Compound	System	Functional	Remark	Be effective coordination number	Maximum Be displacement from the ideal position [Å]	Maximum O displacement from the ideal position [Å]
B1 CaO with 1 substitutional Be on the Ca sublattice per 16-formula-unit supercell	R3m, stress-free	r2SCAN+rVV10	not checked against measurements	3	1.04	0.34